Task: estimate the DFT (r2SCAN) result for Hf3MnRu4 (P4/mmm).
Answer: absolute value of the spin moment μS at the Mn site (SOC included) 3.85 μ_B